First-principles data

AgCuSc₂Sn₂ (space group P3m1) by r2SCAN → σ_abs/V for a small spherical nanoparticle in water at λ = 400–700 nm 13 μm²/μm³, σ_abs/V for a small spherical nanoparticle in water at λ = 700–1350 nm 3.0 μm²/μm³
YNi2GaSi (space group P4/nmm) by r2SCAN → formation energy -0.77 eV atom⁻¹
Tl5Br2Cl3 (space group C2/m) by r2SCAN+rVV10 → ⟨V_Bader⟩(Tl) 31.8 Å^3, ⟨V_Bader⟩(Br) 38.4 Å^3, ⟨V_Bader⟩(Cl) 32.1 Å^3
SrPt2SnGe (space group P4/nmm) by r2SCAN → ω_p 4.78 eV, √⟨v_F²⟩ 6.69 ×10⁵ m/s, product of resistivity and mean free path 14.8 ×10⁻¹⁶ Ω m², plasma frequency along the direction where it is lowest 3.25 eV, ħω_p (max) 5.39 eV, figure of merit ρλ along the optimal transport axis 11.3 ×10⁻¹⁶ Ω m²
Pd₁₂TiY₃ (space group P4/mmm) by r2SCAN → ⟨V_Bader⟩(Y) 13.1 Å^3, ⟨V_Bader⟩(Ti) 9.8 Å^3, ⟨V_Bader⟩(Pd) 18.0 Å^3
K5NaP2 (space group P63/mmc) by r2SCAN+rVV10 → Bader partial charge averaged over K sites 0.70 e, Bader partial charge averaged over Na sites 0.69 e, Bader partial charge averaged over P sites -2.11 e
C₁₃H₁₆AgClN₂ (space group P1̄) by r2SCAN+rVV10 → effective mass of electrons 8.60 m0
AgBr₅K₂Zn (space group Cmc2₁) by r2SCAN+rVV10 → electron effective mass along the a axis 0.25 m0, effective mass of electrons along the crystallographic c axis 0.42 m0, electron effective mass along [010] 0.71 m0